First-principles data

Within r2SCAN+rVV10, the reaction 1/2 Cl2(g) → Cl(surface) on clean Cu(100) surface after uptake of 7.9 Cl atoms/nm² (cell area 1.01 nm²) (remark: this method missed its lab check) is found to have an avg. reaction energy, zero to current coverage of -2.42 eV and an incremental reaction energy, averaged from 3.9 per nm² up to this coverage of -2.35 eV.